DFT results

[r²SCAN+rVV10] Ir(111) surface with a 1/4 ML (2×2) oxygen overlayer in fcc hollow sites, surface O atom (bonded to Ir, and to Si of the adsorbate; 0.8 Å above the adsorbate-free surface's top heavy atom) beside reacted trisilylamine (split into H4NSi3 (on Ir and O) and 5 × H (on Ir)), coverage 0.98 per nm² (remark: other products may be lower): O-Ir bond distance = 2.06 Å, O–Si bond length to the adsorbate = 1.61 Å